Simulation summary

[r2SCAN+rVV10] amorphous Sb50As17Se24S9 (remark: a learned potential made the glass): isochoric specific heat capacity from harmonic phonons at 100 K = 0.197 J g⁻¹ K⁻¹, isochoric specific heat capacity from harmonic phonons at 150 K = 0.227 J g⁻¹ K⁻¹, isochoric specific heat capacity from harmonic phonons at 200 K = 0.240 J g⁻¹ K⁻¹, isochoric specific heat capacity from harmonic phonons at 250 K = 0.247 J g⁻¹ K⁻¹, isochoric specific heat capacity from harmonic phonons at 300 K = 0.251 J g⁻¹ K⁻¹, isochoric specific heat capacity from harmonic phonons at 400 K = 0.256 J g⁻¹ K⁻¹
[DFT-r2SCAN] glassy (Y2O3)0.206(SiO2)0.361(MgO)0.348(Al2O3)0.084 (remark: a learned potential made the glass): calculated electronic gap counting tail states = 4.483 eV